Q: What does HSE06 + one-dimensional multiphonon theory give for N replacing As neighboring a H interstitial defect (N_As–H_i) in gallium arsenide (GaAs) (total magnetization (μB): 0 for q = +1, 1 for q = 0) (remark: such values missed their lab check badly, and real capture can be far faster)?
A: The direct multiphonon capture cross-section at 150 K (hole capture at charge 0) is 5.6e-20 cm², the direct multiphonon capture cross-section at 450 K (hole capture at charge 0) is 2.8e-17 cm², the direct multiphonon capture coefficient at 300 K (hole capture at charge 0) is 5.3e-11 cm³/s and the activation energy of the capture cross-section near 300 K (hole capture at charge 0) is 0.15 eV.

Q: What does HSE06 + one-dimensional multiphonon theory give for an Ir interstitial defect (Ir_i) in m-hafnium oxide (total magnetization (μB): 0 for q = +1, 1 for q = 0) (remark: one charge is never the lowest (negative U); the carrier changes its orbital on the way; from an extrapolated curve; such values missed their lab check badly, and real capture can be far faster)?
A: The direct multiphonon capture cross-section at 150 K (electron capture at charge +1) is 1.8e-15 cm².

Task: estimate the HSE06 + one-dimensional multiphonon theory result for Ta replacing Ga (Ta_Ga) in CuAu-type In0.5Ga0.5As (total magnetization (μB): 0 for q = +2, 1 for q = +1) (remark: other routes probably dominate; such values missed their lab check badly, and real capture can be far faster).
Answer: direct multiphonon capture cross-section at 150 K (hole capture at charge +1) 8.7e-20 cm², direct multiphonon capture cross-section at 450 K (hole capture at charge +1) 8.3e-20 cm², direct multiphonon capture coefficient at 300 K (hole capture at charge +1) 1.6e-12 cm³/s and activation energy of the capture cross-section near 300 K (hole capture at charge +1) 0.00 eV